First-principles data

compound, space group, system, method, remark, result, measured
tetragonal ZnZr2Ti, P4/mmm, -, DFT (PBEsol), doubtful: it relaxed to a cell whose proportions differ from the given one's by over 8%, elastic constant C13 100.8 GPa; elastic constant C33 132.2 GPa; elastic constant C44 66.60 GPa; Drude plasma energy (mean over directions) 4.211 eV; Drude plasma energy (in the basal plane) 4.605 eV; Drude plasma energy (along c) 3.284 eV, -
Bi2O2S, P-3m1, "+2% biaxial strain in the (0001) plane, other dimensions held", HSE06 hybrid DFT, -, calculated band gap 2.3 eV, -
rhombohedral RuNiSn4, R-3m, -, DFT (PBEsol), -, density of states within about 0.2 eV of the Fermi level 0.492 states/eV per atom; shear modulus (Hill average) 34.78 GPa; Young's modulus (Hill average) 94.12 GPa; elastic constant C11 146.1 GPa; elastic constant C12 84.66 GPa; elastic constant C13 85.75 GPa, -
orthorhombic Ca2RuIrGaSi, Pmm2, +2.25% shear strain between [010] and [100], HSE06 hybrid DFT, -, lowest optical phonon at the zone centre (negative if imaginary) 131.0 cm⁻¹, -
orthorhombic GaAlAsSb, Pmm2, -, HSE06 hybrid DFT, -, calculated smallest direct gap 1.008 eV, -
MnNiCu2, I4/mmm, on the lattice of MnPtCu2, PBEsol+DMFT, -, largest lasting moment of a d shell in the paramagnet 3.757 μB; largest instantaneous moment of a d shell 3.862 μB, -
orthorhombic RhCuAg4, Pmmm, -, HSE06 hybrid DFT, -, lowest optical phonon at the zone centre (negative if imaginary) 47.20 cm⁻¹, -
orthorhombic LuAlO3, Imma, -, HSE06+BSE, -, refractive index at 589 nm with excitons 2.002, "LuAlO3 (Pnma): refractive index = 1.94 (298 K, Ce-activated)"
tetragonal BaLaCuO4, I4mm, -, DFT (PBEsol), -, elastic constant C33 179.1 GPa; elastic constant C44 61.67 GPa; Poisson's ratio (Hill average) 0.312; longitudinal speed of sound in a polycrystal 5.500 km/s; transverse speed of sound in a polycrystal 2.873 km/s; elastic Debye temperature 400.1 K, -
tetragonal RbMgCsF4, I4mm, on the lattice of RbMgTlF4, r2SCAN meta-GGA, -, static dielectric constant 6, -
K2RbBiF6, R3, -, DFT (PBEsol), -, elastic constant C44 11.02 GPa; highest zone-centre vibration of the computed cell 416.7 cm⁻¹; energy of mixing from Rb3BiF6 and K3BiF6 in the R3 structure 1.304 meV/atom; Poisson's ratio (Hill average) 0.331; longitudinal speed of sound in a polycrystal 3.176 km/s; transverse speed of sound in a polycrystal 1.596 km/s, -
ScZr2ZnCu2Al3, Amm2, -, r2SCAN+D3(BJ), -, formation energy -0.4 eV per atom, -
rock salt InSe, -, +2.25% biaxial strain in the (001) plane, TPSS, "doubtful: the k-mesh, or the interpolation on it, may be too coarse", "energy relative to the unstrained cell 4.778 meV/atom; mean in-plane stress, positive in tension 1.129 GPa", -
rhombohedral CdGa4P4Se, R3m, "+1% uniaxial strain along [0001], other dimensions held", r2SCAN meta-GGA, -, lowest optical phonon at the zone centre (negative if imaginary) 38.35 cm⁻¹; mean electronic relative permittivity 9.101; long-wavelength refractive index (mean over directions) 3.017, -
orthorhombic MoIrGeSi, Cmmm, -, r2SCAN meta-GGA, -, formation energy -0.2 eV per atom, -
rhombohedral InGaO3, R3c, -0.75% biaxial strain in the (0001) plane, HSE06 hybrid DFT, -, calculated band gap 3.5 eV, "unstrained InGaO3 (β-Ga2O3 type, C2/m): band gap = 3.3 eV (approximate)"
orthorhombic Ni4CuAgAl2, Cmmm, -, r2SCAN-L, -, density of states within about 0.4 eV of the Fermi level 0.430 states/eV per atom, -
trigonal MgYPt2Si2, P-3m1, -, r2SCAN meta-GGA, -, "density of states within about 0.2 eV of the Fermi level 0.348 states/eV per atom; Drude plasma energy (mean over directions) 5.448 eV; Drude plasma energy (in the basal plane) 6.162 eV; Drude plasma energy (along c) 3.619 eV; resistivity times mean free path, ρλ (mean over directions) 12.90 10⁻¹⁶ Ω m²; resistivity times mean free path, ρλ (in the basal plane) 10.54 10⁻¹⁶ Ω m²", -
Na3Br2Cl, Cmcm, -, DFT-LDA, doubtful: it includes the strain energy of another functional's geometry, formation energy -1.8 eV per atom, -
monoclinic In3BNP3, Cm, -, MACE-MPA-0 (machine-learned potential), -, volume 20 Å³ per atom, -
β-ZrSi, -, -, HLE17, -, density of states within about 0.2 eV of the Fermi level 0.306 states/eV per atom, -
tetragonal Hf3TaCN3, P4/mmm, -, DFT (PBEsol), -, elastic constant C33 641.1 GPa; elastic constant C44 135.3 GPa; Poisson's ratio (Hill average) 0.240; longitudinal speed of sound in a polycrystal 6.186 km/s; transverse speed of sound in a polycrystal 3.619 km/s; elastic Debye temperature 532.4 K, -
BeCuAlSe3, Cm, -, MVS, doubtful, mean electron effective mass 0.43 electron masses, -
trigonal VPtTe4, P-3m1, -, DFT-LDA, -, net magnetic moment 0.2 μB per atom, -